Computed values

When unstrained In2O3 (cubic, Ia-3) is measured, the band gap is 2.8 eV (direct). Calculations on Rh2O3(II)-type indium sesquioxide (under biaxial strain of +3% in the (010) plane, other dimensions fixed) with DFT-PBEsol yield a theoretical smallest direct gap of 0.633 eV.

Calculations on Cu2ZnPbSe4 [I-42m, #121] with MACE-MPA-0 (machine-learned potential) yield a lowest optical phonon at the zone centre (negative if imaginary) of 48.00 cm⁻¹.

Calculations on TiSiO4 (titanium orthosilicate) [I-4, #82] with MACE-MPA-0 (machine-learned potential) yield an elastic constant C11 of 46.64 GPa, an elastic constant C12 of -20.13 GPa, an elastic constant C13 of 9.13 GPa, an elastic constant C33 of 48.22 GPa and an elastic constant C44 of -0.06 GPa.

With DFT-PBEsol, we obtain for Pb2SiGe3 [Cm] (at 4 GPa) a volume of 26 Å³ per atom.

With DFT (r2SCAN), we obtain for Sc2InAl3As6 [Pm, #6] a density of states within about 0.4 eV of the Fermi level of 0.260 states/eV per atom.

With Stillinger-Weber (force field), we obtain for Zn5SSe4 [R3m, #160] (-2.4% equibiaxial strain in (11-20)) an energy relative to the unstrained cell of 9.752 meV/atom and a mean in-plane stress, positive in tension of -3.049 GPa.

With DFT-PBEsol, we obtain for In3Al2As4Sb [Imm2, #44] a shear modulus (Hill average) of 28.90 GPa, a Young's modulus (Hill average) of 74.34 GPa, a Poisson's ratio (Hill average) of 0.286, a Vickers hardness (empirical estimate) of 4.364 GPa and a longitudinal speed of sound in a polycrystal of 4.382 km/s.

Calculations on Mg2Zn3S3Te2 [R3m] with PET-OMat-S (machine-learned potential) yield an elastic constant C44 of 13.93 GPa, a Poisson's ratio (Hill average) of 0.332, a longitudinal speed of sound in a polycrystal of 4.369 km/s, a transverse speed of sound in a polycrystal of 2.191 km/s and an elastic Debye temperature of 249.9 K.

With DFT (r2SCAN), we obtain for Sr3Ga3Ge2SbO14 [P321] a mean electron effective mass of 0.39 electron masses.

Calculations on RuPdAs [F-43m, #216] with DFT (r2SCAN) yield a volume of 16 Å³ per atom.

With HSE06+D3(BJ), we obtain for ZrSe2I2 [C2/m] (+2% biaxial strain in the (001) plane) (remark: without LO-TO splitting) a highest zone-center phonon frequency of 331 cm⁻¹.

With PET-OMat-S (machine-learned potential), we obtain for SrPbFeNbO6 [F-43m] (remark: not the ground state; doubtful: the cell and its end members may not have kept one structure) an energy of mixing from Sr2FeNbO6 and Pb2FeNbO6 in the Fm-3m structure of -0.014 meV/atom.

Calculations on CaAu5 [F-43m, #216] with DFT (LDA) yield a density of states within about 0.2 eV of the Fermi level of 0.322 states/eV per atom.

With DFT-PBEsol, we obtain for Rb2PtC2 [P-3m1, #164] a formation energy of 0.0 eV per atom.

With DFT-PBEsol, we obtain for ZnZrO3 (zinc zirconate) [R-3, #148] (lattice parameters set to ZnTiO3 values) (remark: without LO-TO splitting) a highest zone-center phonon frequency of 751 cm⁻¹.

Calculations on Ru3ZnGa2 [P4/mmm, #123] with hybrid DFT (HSE06) yield a formation energy of -0.2 eV per atom.

Calculations on Sc6PtAl2 [P-62m, #189] with PET-OMAD-S (machine-learned potential) yield a shear modulus (Hill average) of 35.48 GPa, a Young's modulus (Hill average) of 90.57 GPa, an elastic constant C11 of 118.3 GPa, an elastic constant C12 of 45.00 GPa, an elastic constant C13 of 51.14 GPa and an elastic constant C33 of 82.93 GPa.

Calculations on Ag4Cd2Si2SeS7 [Pm, #6] with DFT-PBEsol yield a volume of 22 Å³ per atom.

With WC, we obtain for InAl2NP2 [I-4m2, #119] (under uniaxial strain of -4.5% in the [001] direction) a theoretical smallest direct gap of 0.707 eV.

With r2SCAN+SOC, we obtain for YTaN2 [P63/mmc, #194] a density of states within about 0.2 eV of the Fermi level of 0.023 states/eV per atom.

With PET-OMAD-S (machine-learned potential), we obtain for Al3P2As [P3m1] a formation energy of -0.5 eV per atom.

Calculations on CsRbH2I4 [I422, #97] with DFT-PBEsol (remark: without LO-TO splitting) yield a highest zone-center phonon frequency of 902 cm⁻¹.

With PET-OMat-S (machine-learned potential), we obtain for Nb5VN3 [Cm, #8] a transverse speed of sound in a polycrystal of 3.607 km/s and an elastic Debye temperature of 507.1 K.

Calculations on BaCaPBr [R3m] with GLLB-SC (remark: doubtful) yield a hole mass (harmonic mean over directions) of 1.109 m_e.

With PET-MAD-S 1.6 (machine-learned potential), we obtain for RbTlI2 [R3m] an elastic constant C44 of 9.69 GPa, a Poisson's ratio (Hill average) of 0.316, a longitudinal speed of sound in a polycrystal of 1.986 km/s, a transverse speed of sound in a polycrystal of 1.029 km/s and an elastic Debye temperature of 94.97 K.

Calculations on Rb6OTe2 [Fm-3m, #225] (lattice parameters set to Cs6OTe2 values) with DFT (LDA) yield a theoretical smallest direct gap of 1.142 eV.

Calculations on Zr3Ti3Ge2As [P-62m, #189] (under biaxial strain of +2% in the (0001) plane, other dimensions fixed) with DFT (r2SCAN) yield a density of states within about 0.2 eV of the Fermi level of 0.373 states/eV per atom, an energy relative to the unstrained cell of 14.10 meV/atom and a mean in-plane stress, positive in tension of 6.075 GPa.

Calculations on LiBSe2 [I-42d, #122] with DFT (r2SCAN) yield a mean electron effective mass of 0.41 electron masses.

Calculations on BaCaAuBi [F-43m, #216] with PET-OMAD-S (machine-learned potential) yield a volume of 31 Å³ per atom.

Calculations on Al2B4N5Sb [R3, #146] (lattice parameters set to Al2B4N5As values) with DFT (r2SCAN) yield a mean distance to the nearest neighbour of 1.643 Å and a mean distance from the Sb site to its 3 nearest neighbours of 2.117 Å.

Calculations on Ti6InBi [P-6m2, #187] with hybrid DFT (HSE06) yield a formation energy of -0.1 eV per atom.

Calculations on Rb4TeSeS4 [Cm, #8] (lattice parameters set to Cs4TeSeS4 values) with hybrid DFT (HSE06) yield a lowest optical phonon at the zone centre (negative if imaginary) of 22.08 cm⁻¹.